Computed values

CuPt-ordered GaP0.5As0.5 (R3m), -1% equibiaxial strain in (0001) / PBE0@PBE / calculated smallest valence-to-conduction band gap at the same k-point 2.586 eV [lab value: GaP0.5As0.5 (alloy, F-43m): smallest direct gap 2.04 eV (polycrystal, 1e+17 carriers per cm³, 300 K, electroreflectance)]
beta-Si3N4, -2.25% equibiaxial strain in (10-10) / HSE06@PBE / calculated smallest valence-to-conduction band gap at the same k-point 6.341 eV [lab value: unstrained Si3N4 (c (cubic), Fd-3m): band gap 4.8 eV]
orthorhombic Sb2Se3 (Pnma), biaxially strained by +2.25% in the (100) plane, cell otherwise fixed / HSE06@PBE / calculated smallest valence-to-conduction band gap at the same k-point 1.302 eV [lab value: unstrained Sb2Se3 (orthorhombic, Pnma): smallest direct gap 1.17 eV (298 K)]
rhombohedral CoAgO2 (R-3m), applied [0001]–[11-20] shear of +3% / HSE06 / calculated smallest valence-to-conduction band gap at the same k-point 3.452 eV